We ran PET-MAD-S 1.6 (machine-learned potential) on Mg4LaY (F-43m) and found that its lowest zone-centre optic mode frequency (negative when imaginary) is 84.87 cm^-1. We ran OFR2 on beta-cristobalite silica (I-42d) (+4.5% (100) biaxial strain) and found that its energy difference ΔE with respect to the unstrained lattice is 17.82 meV per atom and its mean in-plane stress (negative in compression) is 4.364 GPa. When Au<sub>2</sub>SrSiS<sub>3</sub>Se (P1) is calculated with r²SCAN0+SOC, the calculated bandgap is 2.53 eV. We ran GGA-PBEsol on PbK<sub>2</sub>Se<sub>2</sub>O<sub>8</sub> (R-3m) (-1.6% (11-20) biaxial strain) (remark: without LO-TO splitting) and found that its maximum zone-center phonon frequency (no LO-TO splitting) is 881 cm^-1. When Al<sub>2</sub>Pt<sub>3</sub>Sr (P6/mmm) (constrained to the LaPt<sub>3</sub>Al<sub>2</sub> lattice) is calculated with GGA-PBEsol, the mean nearest-neighbor separation is 2.665 Å and the mean distance d<sub>avg</sub> of the 18 nearest atoms from the Sr site is 3.360 Å. We ran RPA@r²SCAN on SnGaCu (F-43m) and found that its formation energy from the elements is -0.02 eV per atom. We ran GGA-PBEsol on GaCuLu (P6<sub>3</sub>/mmc) and found that its single-crystal elastic constant C33 is 119.8 GPa, its single-crystal elastic constant C44 is 60.59 GPa, its Poisson's ratio (Voigt–Reuss–Hill average) is 0.244, its longitudinal acoustic velocity (polycrystalline average) is 4.252 km s⁻¹, its transverse sound velocity v<sub>t</sub> of the polycrystalline aggregate is 2.475 km s⁻¹ and its Debye temperature Θ<sub>D</sub> from the average sound velocity is 315.1 K. When Sc2RhZn3 (R-3m) is calculated with GGA-PBEsol, the lowest zone-centre optic mode frequency (negative when imaginary) is 50.43 cm^-1, the phonon-induced electrical resistivity parallel to the basal plane at 300 K is 44.71 μΩ-cm, the e-ph resistivity at 300 K (I ∥ c) is 57.51 μΩ-cm, the λ is 0.724 and the electron mean free path λ (300 K) is 2.410 nm. We ran DFT-LDA on ordered SnS₀.₅Te₀.₅Se (Cm) and found that its average volume per atom is 31.9 Å³ per atom. We ran SevenNet-l3i5 (machine-learned potential) on ZrCs<sub>2</sub>Br<sub>5</sub>I (I4mm) and found that its formation energy from the elements is -1.70 eV per atom. When ordered Ga<sub>0.4</sub>Al<sub>0.6</sub>P (R3m) (external pressure of 4 GPa) is calculated with DFT-LDA, the calculated minimum direct energy gap is 2.073 eV. We ran r²SCAN+rVV10+SOC on Au<sub>2</sub>PSe<sub>4</sub> (I-42m) and found that its formation energy from the elements is 0.05 eV per atom.